Simulation summary

compound	space group	case	method	remark	result
gaseous WI2	-	name: tungsten diiodide	ωB97M-V//ωB97X-D3(BJ)	-	change in the cation's energy on relaxing from the neutral's geometry -0.10 eV; change in the anion's energy on relaxing from the neutral's geometry -0.44 eV
MgO	Fm-3m, cubic	carbon substitutional on oxygen (CO), q = 0, S = 1, approximate D3d symmetry	PBEsol on HSE06 geometries	such values missed their lab check; not corrected for spin contamination	zero-field splitting D (spin-spin part only) 18210 MHz; size of the zero-field splitting E (spin-spin part only) 0.00 MHz
TaPt3	Pmmn	r2SCAN structure, axes a < c < b	r2SCAN with spin–orbit coupling + Boltzmann transport with a constant mean free path	the same calculation in r2SCAN missed its lab check; so anisotropic that a polycrystal's value can lie far from the mean	ordinary weak-field Hall coefficient at 295 K (negative if electron-like) (field along a) 5.23 ×10⁻¹⁰ m³/C; ordinary weak-field Hall coefficient at 295 K (negative if electron-like) (field along b) 1.46 ×10⁻¹⁰ m³/C; ordinary weak-field Hall coefficient at 295 K (negative if electron-like) (field along c) 1.78 ×10⁻¹⁰ m³/C; ordinary weak-field Hall coefficient at 295 K (negative if electron-like) (averaged over directions) 2.83 ×10⁻¹⁰ m³/C
polar orthorhombic (Pca21) HfO2 with Be on 9.38% of the cation sites and compensating vacancies on 4.69% of the O sites	-	stress-free, one quasi-random Hf29Be3O61 cell, single domain, axis 1 the long one and 3 along the polarization as counted from fluorite	DFT (LDA)	not checked against measurements; the polar phase is strongly distorted; a more distorted form of the stress-free polar phase is lower	piezoelectric constant e33 -0.73 C/m²; piezoelectric constant e31 -0.21 C/m²; piezoelectric constant e32 -0.70 C/m²; piezoelectric constant e15 0.12 C/m²; piezoelectric constant e24 0.67 C/m²
gas-phase reaction GaMe2(OEt) → GaMe2 + OEt	-	-	ωB97M(2)//PBE0-D3(BJ)	not checked against measurements	bond dissociation enthalpy at 298 K 404.8 kJ/mol
clean W(110)	-	(tert-butylimido)tris(dimethylamido)tantalum adsorbed on a full inhibitor layer of aniline (bound by aniline → C6H6N* + ½ H2; 2.0 per nm²), less one molecule per cell,, surface cell area 1.48 nm²	r2SCAN+rVV10	not checked against measurements	molecular adsorption energy (negative if bound) -2.49 eV
atomic Cl adsorbed on fluorinated wurtzite ZnO(0001), with 5.6 bridging F per nm²	-	surface coverage 0.92 /nm²	r2SCAN+rVV10	a self-trapped state could be lower; the gap nearly closes, so it's sensitive to the cell and method; the slab has an unscreened polarization field; a bond of the surface opens	nonlocal dispersion term of the adsorption energy -0.16 eV; zero-point energy change on adsorption 0.03 eV; highest harmonic wavenumber of the adsorbate 272 cm-1
glassy SiO2 of low density	-	one HF molecule, bottleneck of one cell, d(center–nearest atom) = 2.9 Å in the unperturbed host, guest–host d_min = 2.25 Å for H···O	transition-state theory on r2SCAN+rVV10	not checked against measurements; the glass is a bond-switching model; a lower path may be missing; uncertain by an order of magnitude or more; a real film may be far more permeable	log10 of the permeability in mol/(m s Pa) (that cell's, dilute gas, 200 °C) -11.1; log10 of the permeability in mol/(m s Pa) (that cell's, dilute gas, 400 °C) -11.7; log10 of the permeability in mol/(m s Pa) (that cell's, dilute gas, 900 °C) -12.1
*CHCHCHCHCO + *O → *CCHCHCHCO + *OH on Co(0001)	-	-	RPBE//rev-vdW-DF2	not checked against measurements	reaction energy (each species adsorbed separately) 0.16 eV
HfO2 in the antipolar Pbca structure, dual-substituted on the cation sublattice with 6.25% Gd and 6.25% Nb	-	zero external stress, random alloy modelled by one Hf28Gd2Nb2O64 SQS	r2SCAN+rVV10	-	effective coordination number of O 3.4; mean bond length of O 2.131 Å
Si–N scission by HF2⁻(aq) at Si(OH)2-NH in cyclo-Si(OH)2NH(SiH2NH)3 (Si3N4 cluster model)	-	3 additional explicit water molecules, 1 M etchant, associative mechanism	ωB97M-V/C-PCM//B3LYP-D4	this method missed its lab check; the change with temperature is unreliable; ωB97M-V's Si-N barriers are far below those from measured etch rates	log10 of the Eyring rate per bond in s⁻¹ (80 °C, 1 mol/L of etchant) 4.0
vitreous MgAl2O4	-	reaction Al-O + H2O → Al-OH + H-O of one molecule with one Al-O bond, for one representative 1.78 Å Al–O bond, attacked Al coordinated by 4 O, leaving O by 3 Al, at 112° and 117° to the breaking bond	r2SCAN on r2SCAN+rVV10 geometries	barely checked against measurements; a learned potential made the glass; other bonds change too; probably about 0.2 eV too low, to judge by coupled cluster on molecules; the search is unsure in glasses with a metal; the attacked bond doesn't fully break; a higher saddle may lie on the way	transition-state energy (relative to the free gas and the empty glass) 1.61 eV
isolated neutral Sb–Ta atom pair	-	lowest state found, referenced to the free atoms	scalar-relativistic MP2	not checked against measurements; lacks spin-orbit coupling, which matters here	interaction energy (1.8 Å apart) 7.525 eV; interaction energy (2 Å apart) 0.384 eV; interaction energy (2.2 Å apart) -2.498 eV; interaction energy (2.4 Å apart) -3.236 eV
gaseous Mo(OSi(CH3)(OSiH3)2)(OH)F4	-	-	ωB97X-D3(BJ)	-	dipole moment 1.87 D
amorphous 10:1:1 indium-gallium-zinc oxide	-	O atom (of a hydroxyl; neighbours In at 2.12 Å (which has 6 O), In at 2.27 Å (5 O), In at 2.31 Å (6 O); H at 1.002 Å; 1.0 Å from the defect) at interstitial H (charge +1; as a hydroxyl; nearest metals In at 2.7 Å, In at 2.7 Å, In at 2.8 Å, In at 2.8 Å and In at 2.9 Å)	DFT (r2SCAN)	such values missed their lab check; a learned potential made the glass	quadrupole coupling C_Q of ¹⁷O -3.96 MHz; field-gradient asymmetry η 0.30
single Cd atom on freestanding single-vacancy (SV) graphene, one C atom removed	-	relaxed adsorbed position, 71 atoms per periodic cell of the sheet	r2SCAN+rVV10	-	work function (on the atom's side) 4.27 eV